Calculated properties

HSE06 (relaxed in HSE06) gives an O vacancy holding one H in amorphous Ga-Sn oxide (Ga:Sn = 1:1) (remark: a learned potential made the glass; not checked against measurements; the RPA puts such levels lower in energy; some of its traps are shallow in r2SCAN, and may ionise in a larger cell; at some sites another trap is over 1 eV lower) a standard deviation over sites of the transition level (+1/-1) of 0.33 eV and a standard deviation over sites of the transition level (+1/-1, after any downhill hop at each charge) of 0.45 eV. HISS predicts that an O vacancy holding two H in amorphous InGaZnO4 of low density (4.75 g/cm³) (remark: a learned potential made the glass; not checked against measurements) has a standard deviation over sites of the transition level (+2/0) of 0.19 eV and a standard deviation over sites of the transition level (+2/0, after any downhill hop at each charge) of 0.18 eV. HISS predicts that a-In-Al-Zn-O (In:Al:Zn = 3:1:2) containing an H_i defect (remark: a learned potential made the glass; not checked against measurements) has a standard deviation over sites of the transition level (+1/-1, counting only the hydride at -1) of 0.24 eV. r2SCAN gives O interstitial in amorphous In-Zn-O (In:Zn = 1:3) (remark: a learned potential made the glass; not checked against measurements, and a related check on crystals missed) a standard deviation over sites of the transition level (0/-2) of 0.12 eV and a standard deviation over sites of the transition level above valence band (0/-2) of 0.13 eV. r2SCAN gives the N dopant at the O site of amorphous In-Zn-O with cation ratio In:Zn = 1:2 (remark: a learned potential made the glass; not checked against measurements, and a related check on crystals missed; a single hole may be bound too weakly) a standard deviation over sites of the transition level (+1/0) of 0.34 eV and a standard deviation over sites of the transition level above valence band (+1/0) of 0.36 eV. r2SCAN gives missing oxygen atom in amorphous In-W-Zn oxide with In, W and Zn in the atomic ratio 3:1:2 (remark: a learned potential made the glass; not checked against measurements; the RPA puts such levels lower in energy; single trapped electrons weren't searched, and may be lower in hybrids; some of its traps are shallow in r2SCAN, and may ionise in a larger cell; at some sites another trap is over 1 eV lower) a standard deviation over sites of the transition level (+2/0) of 0.36 eV and a standard deviation over sites of the transition level (+2/0, after any downhill hop at each charge) of 0.27 eV. HSE06 gives missing oxygen atom in amorphous In-Mg oxide with an In-to-Mg atomic ratio of 5:1 (remark: a learned potential made the glass; not checked against measurements; the RPA puts such levels lower in energy; leaves out sites that trap nothing; some of its traps are shallow in r2SCAN, and may ionise in a larger cell) a standard deviation over sites of the transition level (+2/0) of 0.38 eV, a standard deviation over sites of the transition level (+2/0, after any downhill hop at each charge) of 0.32 eV and a standard deviation over sites of the transition level (+2/0, with both charges kept at one site) of 0.30 eV. DD-PBE0 predicts that the N dopant at the O site of amorphous Ga-Zn-O with cation ratio Ga:Zn = 1:1 (remark: a learned potential made the glass; not checked against measurements, and a related check on crystals missed; a single hole may be bound too weakly) has a standard deviation over sites of the transition level (+1/0) of 0.43 eV, a standard deviation over sites of the transition level (0/-1) of 0.28 eV, a standard deviation over sites of the transition level above valence band (+1/0) of 0.37 eV and a standard deviation over sites of the transition level above valence band (0/-1) of 0.31 eV.